DFT results

Q: What does rVV10 give for the neutral Ni vacancy (4-fold site) in PdNi5Se8 [I-4m2, no. 119] (calculated in a cell of 28 atoms)?
A: The N(E) within ~0.4 eV of E_F is 0.579 states/eV per atom.

Task: estimate the SOGGA result for LiAgGa2S4 [I-4, no. 82].
Answer: calculated largest energy gap near the Fermi level 1.991 eV and calculated HOMO-LUMO energy gap ΔE_HL 1.991 eV